Calculated properties

gaseous VCl3(OEt), name: trichloro(ethoxo)vanadium / ωB97X-D3(BJ) / shortest V–Cl bond length (central atom to ligand) 2.137 Å / max. central atom-ligand distance d(V-Cl) 2.152 Å / V-O internuclear distance 1.701 Å / narrowest Cl–V–Cl angle 107 deg / maximum Cl–V–Cl valence angle 111 deg / smallest Cl–V–O bond angle 105 deg